| Crystal | Space group | Theory | Result |
|---|---|---|---|
| ZnNi$_3$O$_7$ (zinc nickel oxide) | #148 | r2SCAN+U | Zn-site V$_{zz}$ -1.15 ×10²¹ V/m²; η of the EFG at Zn 0.00; abs(C$_Q$) for Zn 3.39 MHz; highest nuclear quadrupole resonance frequency of zinc 1.02 MHz; Ni-site V$_{zz}$ -1.38 ×10²¹ V/m²; η of the EFG at Ni 0.53 |
| KMnBrCl$_2$ | #123 | r2SCAN+U+rVV10 | Cl-site V$_{zz}$ 9.98 ×10²¹ V/m²; η of the EFG at Cl 0.09; abs(C$_Q$) for Cl 19.7 MHz; highest nuclear quadrupole resonance frequency of chlorine 9.87 MHz |
| RbFeCr$_2$O$_8$ (rubidium iron chromium oxide) | #62 | r2SCAN+U | Rb-site V$_{zz}$ -1.68 ×10²¹ V/m²; η of the EFG at Rb 0.97; abs(C$_Q$) for Rb 5.41 MHz; highest nuclear quadrupole resonance frequency of rubidium 3.10 MHz; Fe-site V$_{zz}$ 0.78 ×10²¹ V/m²; η of the EFG at Fe 0.24 |
| Ca$_3$Al$_2$Ge$_2$ (calcium aluminum germanide) | #12 | r2SCAN meta-GGA | Al-site V$_{zz}$ 1.19 ×10²¹ V/m²; η of the EFG at Al 0.22; abs(C$_Q$) for Al 4.22 MHz; highest nuclear quadrupole resonance frequency of aluminum 1.25 MHz; Ge-site V$_{zz}$ 11.6 ×10²¹ V/m²; η of the EFG at Ge 0.00 |